At the r2SCAN+D4 level, trigonal CuSbI (P-3m1) shows a net magnetic moment of 0.00 μB per atom.